elementary step Ir(CH2CCH2)* + * → Ir* + CH2CCH2* on Ir(211); r2SCAN+rVV10//rev-vdW-DF2 (remark: this method puts whole depositions too far uphill); ΔrE for separately adsorbed species: 0.12 eV
reaction of adsorbed Al(CH3)2 with adsorbed TiF4 to give adsorbed Al(CH3)2F and adsorbed TiF3 on Al-terminated γ-TiAl(110); r2SCAN+rVV10//rev-vdW-DF2 (remark: this method puts whole depositions too far uphill; the energy of spin polarization is rev-vdW-DF2's; the slab's lower magnetic state isn't used); ΔrE for separately adsorbed species: 0.27 eV
CH2NH* dissociation to CH2N* + H* on the NiSi(111) surface exposing both Ni and Si; RPBE//rev-vdW-DF2 (remark: not checked against measurements); ΔrE for separately adsorbed species: -0.04 eV
a-SiO2 in the dried state (surface concentration of free OH: 1.4/nm²) with Si sites that are strained and exposed, reaction PH3 → PH2* + H* (with the H going to the surface's O, opening one of the surface's Si-O bonds), lateral cell area: 1.45 nm²; ωB97M-V//r2SCAN+rVV10 (remark: not checked against measurements; one patch of a glass that a learned potential made; the slab has a lower form); ΔE, separated reactants → adsorbed products: -1.14 eV
formation of cyclo[C(CC)CCCHCHCH]* and H* from cyclo[C(CHC)CCCHCHCH]* on the Mo(321) facet; rev-vdW-DF2 (remark: not checked against measurements); ΔrE for separately adsorbed species: -0.19 eV
amorphous HfO2 with 6.7 OH per nm², reaction C4H12NSi* + H2O → C4H13NOSi + H* at a full inhibitor layer of bis(dimethylamino)dimethylsilane (bound by SiMe2(NMe2)2 + H* → SiC4H12N* + C2H7N; 1.7 per nm²), 1.19 nm² cell; rev-vdW-DF2//r2SCAN+rVV10 (remark: r2SCAN+rVV10 missed its lab check on layers' densities and losses; one patch of a glass that a learned potential made); ΔE, separated reactants → adsorbed products: 0.41 eV; ΔE_rxn (separated reactants → separated products): 0.94 eV; product desorption energy: 0.53 eV
CH2* dissociation to CH* and H* on Mo/Si-terminated t-MoSi2(110); RPBE//rev-vdW-DF2 (remark: not checked against measurements); ΔrE for separately adsorbed species: -0.41 eV
Nb(110) with 0.8 Br/nm² on the terrace, etch step *Nb + *Br → NbBr(g) (the Nb is an adatom, and takes Br from the terrace), lateral cell area of 1.23 nm²; RPBE//r2SCAN+rVV10 (remark: not checked against measurements; the open-shell product is less sure); ΔE_rxn including desorption of the products: 4.92 eV